Ta3Mo3Si2C4 (space group P3m1, No. 156)
functional: PET-OMat-S (machine-learned potential)
wavenumber of the lowest-lying optical phonon at the Brillouin zone centre (negative if imaginary): 58.04 1/cm

PbSn (space group R-3m, No. 166), +3% equibiaxial strain in (10-10), other strain components zero
functional: GGA-PBE
wavenumber of the lowest-lying optical phonon at the Brillouin zone centre (negative if imaginary): 26.72 1/cm

VMo4 (space group Fmmm, No. 69)
functional: PET-OMAD-S (machine-learned potential)
wavenumber of the lowest-lying optical phonon at the Brillouin zone centre (negative if imaginary): 88.84 1/cm

trigonal Se (space group P3221), -2.25% uniaxial strain along [11-20]
functional: revPBE+D3
wavenumber of the lowest-lying optical phonon at the Brillouin zone centre (negative if imaginary): 111.8 1/cm

Mg3SSe2 (space group I-4m2)
functional: GGA-PBEsol
wavenumber of the lowest-lying optical phonon at the Brillouin zone centre (negative if imaginary): 67.56 1/cm

Cs2PdI6 (space group Fm-3m)
functional: MACE-MPA-0 (machine-learned potential)
wavenumber of the lowest-lying optical phonon at the Brillouin zone centre (negative if imaginary): 24.34 1/cm

ordered PdGe0.25Si0.75 (space group Pmc2_1, No. 26)
functional: SevenNet-0 (machine-learned potential)
remark: doubtful: it relaxed to a cell whose proportions differ from the given one's by over 8%
wavenumber of the lowest-lying optical phonon at the Brillouin zone centre (negative if imaginary): 43.38 1/cm

NaYOS (space group Pmm2, No. 25)
functional: SevenNet-0+D3(BJ) (machine-learned potential)
wavenumber of the lowest-lying optical phonon at the Brillouin zone centre (negative if imaginary): 88.06 1/cm

ordered KTa0.5Nb0.5O3 (space group P4/mmm, No. 123)
functional: GGA-PBEsol
wavenumber of the lowest-lying optical phonon at the Brillouin zone centre (negative if imaginary): -166.9 1/cm
average high-frequency dielectric constant: 5.989

C15 TiCo2 (space group Fd-3m, No. 227)
functional: CHGNet 0.3.0 (machine-learned potential)
wavenumber of the lowest-lying optical phonon at the Brillouin zone centre (negative if imaginary): -109.1 1/cm

RuSi2 (space group Fm-3m, No. 225)
functional: SCAN
wavenumber of the lowest-lying optical phonon at the Brillouin zone centre (negative if imaginary): 273.8 1/cm

Mo2CoNi2 (space group I4mm)
functional: MACE-MPA-0 (machine-learned potential)
wavenumber of the lowest-lying optical phonon at the Brillouin zone centre (negative if imaginary): 72.40 1/cm

InGaNAs (space group P3m1)
functional: PET-MAD-S 1.6 (machine-learned potential)
wavenumber of the lowest-lying optical phonon at the Brillouin zone centre (negative if imaginary): 27.71 1/cm

Mn2CoNi5 (space group Pmmm)
functional: MEAM (force field)
wavenumber of the lowest-lying optical phonon at the Brillouin zone centre (negative if imaginary): 142.3 1/cm

zirconium(IV) chloride (space group P2/c, No. 13), uniaxial [100] strain of -3%
functional: PBE+D3(BJ)
wavenumber of the lowest-lying optical phonon at the Brillouin zone centre (negative if imaginary): 51.26 1/cm
average high-frequency dielectric constant: 3.403
directionally averaged long-wavelength refractive index: 1.845

Ga5AlN6 (space group Cm)
functional: PET-OMAD-S+D3(BJ) (machine-learned potential)
wavenumber of the lowest-lying optical phonon at the Brillouin zone centre (negative if imaginary): 132.7 1/cm